Computed values

Task: estimate the SevenNet-l3i5 (machine-learned potential) result for AsN5Sc6 [P31m, #157].
Answer: frequency of the lowest Γ-point optical mode (negative values denote imaginary frequencies) 112.8 cm-1

Q: What does DFT-PBEsol give for YCuS2 (yttrium copper sulfide) [C2/m, #12]?
A: The formation enthalpy is -1.45 eV per atom.